Computed values

crystal  space group  system  theory  remark  result  experiment
Cd₂FeV₂O₈  Cmce  -  PBE+U  -  largest local spin magnetic moment μ_spin 3.740 μ_B  -
Mg14CuMnO16  P4/mmm  -  r²SCAN  doubtful  electronic density of states near the Fermi level (within about 0.4 eV) 0.067 states/eV per atom; spin polarization near the Fermi level 2.28 %  -
Sn₃N₄  I4̄3d  -  PET-OMat-S+D3(BJ) (machine-learned potential)  -  lowest q = 0 optical phonon frequency ν_opt (minus sign if imaginary) 69.08 cm^-1  -
PdCu5Sn2  Pm  +0.5% uniaxial strain along [100]  r²SCAN  -  longest Cu bond length in the first coordination shell 2.961 angstrom; average transverse strain -0.166 %  -
PtSn₄  Ccce  biaxial ε∥ = -2.4%, (001) plane  PBE  -  electronic density of states near the Fermi level (within about 0.2 eV) 0.309 states/eV per atom  -
KCo₂Mg₉  P6/mmm  -  MACE-MPA-0 (machine-learned potential)  -  cell volume per atom 23.8 Å^3/atom  -
SnSi₃  P3̄m1  -1.5% (101̄0) biaxial strain, out-of-plane dimension fixed  PET-OMat-S (machine-learned potential)  -  lowest q = 0 optical phonon frequency ν_opt (minus sign if imaginary) 45.47 cm^-1  -
xenotime YPO₄  -  in the LuPO₄ lattice  r²SCAN  -  computed E_gap 6.89 eV  unstrained YPO4 (I41/amd): band gap 8.1 eV